Simulation summary

trigonal As1 Na1 O6 Te1 [P-31c]
functional: HSE06
theoretical band gap: 4.76 eV

tetragonal Ba1 In2 Pt1 Sn1 [I4mm]
functional: r2SCAN
theoretical band gap: 0.00 eV